Calculated properties

| Crystal | System | Functional | Remark | Oxygen K-edge XAS onset (0.25 Mb cross-section threshold) [eV] | E_centroid (O K-edge XAS, 528–548 eV) [eV] | O K-edge XANES peak energy (peak 1 of 3) [eV] | E_peak (O K-edge XAS, 2nd of 3 peaks) [eV] | O K-edge photoabsorption peak location (no. 3 of 3) [eV] |
|---|---|---|---|---|---|---|---|---|
| amorphous InGaZnO4 generated with a cooling rate of 270 K/ps | O atom (neighbours Ga at 1.90 Å (which has 5 O), Zn at 1.98 Å (4 O), Zn at 2.05 Å (4 O), In at 2.19 Å (5 O)), defect-free, melt-quenched sample 1, broadened by 1 eV, energy scale aligned to the experimental peak of ZnO | r2SCAN with half a core hole | such values missed their lab check; a learned potential made the glass | 532.11 | 538.92 | 534.5 | 536.6 | 539.3 |